DFT results

Formula  Space group  Case  Theory  Remark  Result
RhAl2  P-62m  (10-10) surface, 12.3 Å film  GGA-PBEsol  -  density of states N(E) averaged over approximately EF ± 0.2 eV 0.458 states/eV per atom
Y4Hf3  I4/mmm  -  MS0  -  density of states N(E) averaged over approximately EF ± 0.4 eV 1.485 states/eV per atom
SrAg₂Al₂ (110)  P4/nmm  film thickness 8.8 Å  r2SCAN+SOC  -  density of states N(E) averaged over approximately EF ± 0.2 eV 0.502 states/eV per atom
BaNiCu₂ (112̄0)  R3̄m  film thickness 8.3 Å  BLYP  doubtful: it includes the strain energy of another functional's geometry  E_surf 0.81 J/m²